Calculations on Cs2UTe4 (space group I4/mmm) with r²SCAN+rVV10 yield an average Bader volume per Cs atom of 42.0 Å^3, an average Bader volume per U atom of 20.9 Å^3 and an average Bader volume per Te atom of 51.9 Å^3. Calculations on SnNbS₂ (space group P6̄m2, #187) with r²SCAN yield an average Bader volume per Sn atom of 25.3 Å^3, an average Bader volume per Nb atom of 13.2 Å^3 and an average Bader volume per S atom of 21.4 Å^3. Calculations on PdCuAl2 (space group P4/mmm) with r²SCAN yield an average Bader volume per Pd atom of 21.9 Å^3, an average Bader volume per Cu atom of 17.7 Å^3 and an average Bader volume per Al atom of 7.3 Å^3. Calculations on La₅Ni₂Ge₅ (space group C2/m, #12) with r²SCAN yield an average Bader volume per La atom of 23.3 Å^3, an average Bader volume per Ni atom of 17.4 Å^3 and an average Bader volume per Ge atom of 27.7 Å^3.